DFT results

When the electron-induced dipolar dissociation of gaseous GeH₃(CF₃) into GeH₃⁺ and CF₃⁻ is calculated with B2GP-PLYP-D3(BJ)//ωB97X-D3(BJ) (remark: not checked against measurements), the thermodynamic threshold energy at 0 K is 9.48 eV.
When the gas-phase ion-pair formation e⁻ + Si(NiPr2) → Si⁻ + NiPr2⁺ (rearranged) + e⁻ is calculated with PBE0-D3(BJ)//ωB97X-D3(BJ) (remark: not checked against measurements), the thermodynamic threshold energy at 0 K is 7.54 eV.
We ran r²SCAN-D4//ωB97X-D3(BJ) on the gas-phase dissociative ionization e⁻ + SiMe2F(NHSiMe3) → SiMeF(NHSiMe3) + CH3⁺ + 2 e⁻ (remark: not checked against measurements) and found that its thermodynamic threshold energy at 0 K is 13.89 eV.
We ran PBE0-D3(BJ)//ωB97X-D3(BJ) on the gas-phase ion-pair formation e⁻ + CH2NH2 → CH2=NH⁺ + H⁻ + e⁻ (parent molecule: aminomethyl radical) (remark: not checked against measurements) and found that its thermodynamic threshold energy at 0 K is 10.86 eV.
We ran B2GP-PLYP-D3(BJ)//ωB97X-D3(BJ) on the gas-phase ion-pair formation e⁻ + CoCp(CO)(NH3) → CoCp(CO)⁻ + NH3⁺ + e⁻ (remark: not checked against measurements; a ground state's spin is unsure; spin-contaminated) and found that its thermodynamic threshold energy at 0 K is 9.54 eV.
We ran CCSD(T)//ωB97X-D3(BJ) on dissociative electron ionisation of an isolated MoH(CO)₄ molecule into MoH(CO)₃⁺, neutral CO and 2 outgoing electrons (remark: not checked against measurements) and found that its thermodynamic threshold energy at 0 K is 8.66 eV.
We ran B2GP-PLYP-D3(BJ)//ωB97X-D3(BJ) on the gas-phase dissociative ionization e⁻ + Cu(nacnac)(NH3) → Cu(NH3) + nacnac⁺ (rearranged) + 2 e⁻ (nacnac: N,N'-dimethyl-2,4-pentanediiminato) (remark: not checked against measurements) and found that its thermodynamic threshold energy at 0 K is 8.30 eV.
When the gas-phase ion-pair formation e⁻ + Hf(NH2)2(NMe2)2 → Hf(NH2)(NMe2)2⁺ + NH2⁻ + e⁻ is calculated with r²SCAN-D4//ωB97X-D3(BJ) (remark: not checked against measurements), the thermodynamic threshold energy at 0 K is 9.29 eV.